Simulation summary

TiTaPtAl3 (Amm2, No. 38) / DFT-PBEsol / lowest zone-center optical phonon frequency (negative if imaginary) 83.36 cm⁻¹
Fe3Si4 (C2/m, No. 12) / SevenNet-l3i5 (machine-learned potential) / lowest zone-center optical phonon frequency (negative if imaginary) 164.5 cm⁻¹
La3CoAl3Si2 (P-62m, No. 189) / DFT-PBEsol / lowest zone-center optical phonon frequency (negative if imaginary) 100.2 cm⁻¹
Co4Pt2Cu (R-3m, No. 166) / EAM (force field) / lowest zone-center optical phonon frequency (negative if imaginary) 35.82 cm⁻¹
Ta2WGe3Si3 (C2, No. 5) / DFT-PBEsol / lowest zone-center optical phonon frequency (negative if imaginary) 106.4 cm⁻¹
ordered Rb0.8K0.2I (I4/mmm, No. 139) / MACE-MPA-0 (machine-learned potential) / lowest zone-center optical phonon frequency (negative if imaginary) 14.86 cm⁻¹
Zr2CoGa (P21/m, No. 11) / DFT-PBEsol / lowest zone-center optical phonon frequency (negative if imaginary) 89.74 cm⁻¹
TiNi5 (Cmmm, No. 65) / DFT-PBEsol / lowest zone-center optical phonon frequency (negative if imaginary) 185.8 cm⁻¹
V5MoMn4 (P4/mmm, No. 123) / PET-OMat-S (machine-learned potential) / lowest zone-center optical phonon frequency (negative if imaginary) 71.36 cm⁻¹
MoFePtNi (I-4m2) / MACE-MPA-0 (machine-learned potential) / lowest zone-center optical phonon frequency (negative if imaginary) 134.6 cm⁻¹
Sr2Rh3Sb4 (Fmmm, No. 69) / DFT-PBEsol / lowest zone-center optical phonon frequency (negative if imaginary) 32.46 cm⁻¹
Ta3Mo4 (R-3m, No. 166) / PET-OMat-S (machine-learned potential) / lowest zone-center optical phonon frequency (negative if imaginary) 126.4 cm⁻¹
Mg4La2NiAu (Amm2, No. 38) / DFT-PBEsol / lowest zone-center optical phonon frequency (negative if imaginary) 66.69 cm⁻¹
ScTa4Fe5 (P4/mmm, No. 123) / PET-OMat-S (machine-learned potential) / lowest zone-center optical phonon frequency (negative if imaginary) 45.73 cm⁻¹
LaAgOSe (P4/nmm, No. 129) / MACE-MPA-0 (machine-learned potential) / lowest zone-center optical phonon frequency (negative if imaginary) 39.92 cm⁻¹
FeCo5Al6 (Cmmm, No. 65) / EAM (force field) / lowest zone-center optical phonon frequency (negative if imaginary) 26.18 cm⁻¹
ordered Cs0.5Rb0.5Au (Amm2, No. 38) / DFT-PBEsol / lowest zone-center optical phonon frequency (negative if imaginary) 45.87 cm⁻¹
ZrSnS4 (Cm, No. 8) / rVV10 / lowest zone-center optical phonon frequency (negative if imaginary) 22.67 cm⁻¹
PdAu2Sn4 (C2/m, No. 12) / DFT-PBEsol / lowest zone-center optical phonon frequency (negative if imaginary) 39.37 cm⁻¹
CuGe2P3 (Cc) / PET-OMAD-S (machine-learned potential) / lowest zone-center optical phonon frequency (negative if imaginary) 69.08 cm⁻¹
Ta2Nb9 (C2/m, No. 12) / PET-OMat-S (machine-learned potential) / lowest zone-center optical phonon frequency (negative if imaginary) 86.19 cm⁻¹
In4AlPSb4 (Imm2) / DFT-PBEsol / lowest zone-center optical phonon frequency (negative if imaginary) 32.99 cm⁻¹
TiNb2Mo3 (Cmm2, No. 35) / PET-MAD-S 1.6 (machine-learned potential) / lowest zone-center optical phonon frequency (negative if imaginary) 51.08 cm⁻¹
V2RhPt3 (Pmm2) / DFT-PBEsol / lowest zone-center optical phonon frequency (negative if imaginary) 67.39 cm⁻¹
Ti4NiAl7 (Immm, No. 71) / DFT-PBEsol / lowest zone-center optical phonon frequency (negative if imaginary) 115.1 cm⁻¹
CsRb2LaF6 (C2/m, No. 12) / PET-MAD-S 1.6 (machine-learned potential) / lowest zone-center optical phonon frequency (negative if imaginary) -33.19 cm⁻¹
InGaAlSb3 (Amm2, No. 38) / DFT-PBEsol / lowest zone-center optical phonon frequency (negative if imaginary) 14.84 cm⁻¹
CoPt2Pd (P4/mmm, No. 123) / MACE-MPA-0 (machine-learned potential) / lowest zone-center optical phonon frequency (negative if imaginary) 78.44 cm⁻¹
Ta8Nb (I4/mmm) / MACE-MPA-0 (machine-learned potential) / lowest zone-center optical phonon frequency (negative if imaginary) 65.46 cm⁻¹
ScHf2Zn9 (C2/m, No. 12) / DFT-PBEsol / lowest zone-center optical phonon frequency (negative if imaginary) 87.40 cm⁻¹
RbKNaSb (P-3m1, No. 164) / DFT-PBEsol / lowest zone-center optical phonon frequency (negative if imaginary) 38.16 cm⁻¹
Ba4Ag2O (P21/m) / SevenNet-0 (machine-learned potential) / lowest zone-center optical phonon frequency (negative if imaginary) -26.40 cm⁻¹